DFT results

1. Ni3FeS4 (I-42m): TM density of states N(E) averaged over approximately EF ± 0.2 eV 0.904 states/eV per atom
2. TiTeSe2 (Pm), +2.4% uniaxial strain along [100]: HSE06+D3(BJ) (remark: doubtful: the average over energy may be far from the value at the Fermi level itself, and can even change the other way) density of states N(E) averaged over approximately EF ± 0.2 eV 0.101 states/eV per atom
3. CaHfSe3 (Amm2, No. 38): DFT (r2SCAN) crystallographic density Dx 5.304 g cm⁻³, mean nearest-neighbour distance 2.632 angstrom, unit cell dimension a 5.158 angstrom, lattice constant b 7.244 angstrom, c-axis lattice parameter 7.634 angstrom, average distance from the Ca site to its 12 nearest neighbors 3.679 angstrom
4. Mn2MoN (R-3m, No. 166): hybrid DFT (HSE06) (remark: not the ground state; doubtful: it includes the strain energy of another functional's geometry) relative energy E_rel (reference: P-6m2 structure) -248.8 meV per atom
5. Mg2Sc2Co (I4/mmm), at 8 GPa: LAK spin polarization near EF 42.74 %, highest spin magnetic moment among all atomic sites 1.554 μB
6. Ba4Pt (Pm-3m, No. 221): DFT (PBEsol) density of states N(E) averaged over approximately EF ± 0.2 eV 0.760 states/eV per atom
7. CrNiF6 (R-3, No. 148), under biaxial strain of -1% in the (0001) plane: DFT (LDA) (remark: doubtful: the run may have ended in a false, metastable or unconverged electronic or spin state) highest spin magnetic moment among all atomic sites 0.000 μB
8. WMo2TiSe8 (P3m1, No. 156): BEEF-vdW density of states N(E) averaged over approximately EF ± 0.4 eV 0.209 states/eV per atom
9. Mg3ZnSeS2Te (C2, No. 5): PET-OMat-S (machine-learned potential) heat of formation -1.08 eV atom⁻¹
10. B2 ruthenium aluminide, +1.6% biaxial strain in (110), no Poisson relaxation: PBEsol+SOC density of states N(E) averaged over approximately EF ± 0.2 eV 0.809 states/eV per atom, mean carrier speed at the Fermi energy 5.382 10⁵ m/s
11. TiNi2Ga (P4/mmm), on the lattice of TiNi2Al: DFT (LDA) density of states N(E) averaged over approximately EF ± 0.2 eV 0.848 states/eV per atom, mean carrier speed at the Fermi energy 3.012 10⁵ m/s
12. CuTi (Pm-3m, No. 221), at the lattice parameters of CuHf: DFT (r2SCAN) magnetic moment 0.51 μ_B/atom
13. RbCrS2 (C2/c, No. 15), at the lattice parameters of RbCrSe2: hybrid DFT (HSE06) (remark: doubtful: it relaxed to a cell whose proportions differ from the given one's by over 8%) magnetic moment 0.00 μ_B/atom
14. CaPt4In2Sn (R-3m, No. 166): HSEsol+SOC mean atomic volume 18.0 A^3/atom
15. ScAl4N5 (Immm, No. 71), under biaxial strain of -2.4% in the (001) plane: DFT (PBEsol) (remark: doubtful: two programs disagree under PBEsol) elastic strain energy 20.43 meV per atom
16. YAgCuCd (F-43m): WC density of states N(E) averaged over approximately EF ± 0.2 eV 0.692 states/eV per atom, mean carrier speed at the Fermi energy 4.960 10⁵ m/s